First-principles data

crystal & system & functional & remark & result \\
\hline
amorphous SiO2 with 4.1 OH per nm² & reaction Ru(tmm)(CO)3 → Ru(tmm)(CO)2* + CO (Ru(tmm)(CO)3 = tricarbonyl(trimethylenemethane)ruthenium) at a full inhibitor layer of trimethoxy(propyl)silane (bound by Si(nPr)(OMe)3 + H* → SiC5H13O2* + CH4O; 2.8 per nm²), less one molecule per cell,, 1.45 nm² cell, gas at 10 Pa & transition-state theory on r2SCAN+rVV10 & not checked against measurements; an unconfirmed saddle; one patch of a glass that a learned potential made; the separated products may be too high; the slab has a lower form; with estimated vibrations & log10(net TOF / s⁻¹) at 150 °C, without competing reactions -14.3; log10(net TOF / s⁻¹) at 250 °C, without competing reactions -11.9; log10(net TOF / s⁻¹) at 350 °C, without competing reactions -10.3 \\
clean (0001) facet of Ru & reaction RuCpEt(CO)2 → Ru(C5H5)Et(CO)* + CO* (RuCpEt(CO)2 = dicarbonyl(cyclopentadienyl)(ethyl)ruthenium) at a full inhibitor layer of bis(dimethylamino)dimethylsilane (bound by SiMe2(NMe2)2 → SiC6H17N2* + ½ H2; 1.9 per nm²), less one molecule per cell,, in-plane cell area 1.57 nm², pressure of the gas 10 Pa & transition-state theory on optB88-vdW//r2SCAN+rVV10 & not checked against measurements; an unconfirmed saddle; with estimated vibrations & log10(net TOF / s⁻¹) at 150 °C, without competing reactions 4.2; log10(net TOF / s⁻¹) at 250 °C, without competing reactions 4.2; log10(net TOF / s⁻¹) at 350 °C, without competing reactions 4.1 \\
W(110), with half a layer of O in threefold hollows (2×1) & reaction H2 → H* + H*, 1.13 nm² cell, gas at 10 Pa & transition-state theory on r2SCAN+rVV10 & this method missed its lab check on barriers; assumes that the H is carried off; the saddle may be that of another motion; with estimated vibrations & log10(net TOF / s⁻¹) at 150 °C, without competing reactions 3.2; log10(net TOF / s⁻¹) at 250 °C, without competing reactions 3.3; log10(net TOF / s⁻¹) at 350 °C, without competing reactions 3.4; log10(net TOF / s⁻¹) at 450 °C, without competing reactions 3.5 \\
amorphous Si$_{3}$N$_{4}$ surface with 4.3 NH$_{2}$ nm⁻² and 4.3 NH nm⁻² & reaction N-H* + TiBr4 → N-TiBr3* + HBr, in-plane cell area 1.16 nm², pressure of the gas 10 Pa & transition-state theory on ωB97M-V//r2SCAN+rVV10 & r2SCAN+rVV10 missed its lab check on sticking probabilities; includes a surface proton's move; its edge-sharing tetrahedra may be unusually reactive; one patch of a glass that a learned potential made; the adsorbed by-product has given its proton to another atom; the saddle may be that of another motion; the slab has a lower form & log10(net TOF / s⁻¹) at 150 °C, without competing reactions -3.2; log10(net TOF / s⁻¹) at 250 °C, without competing reactions -0.1; log10(net TOF / s⁻¹) at 350 °C, without competing reactions 2.0; log10(net TOF / s⁻¹) at 450 °C, without competing reactions 2.5 \\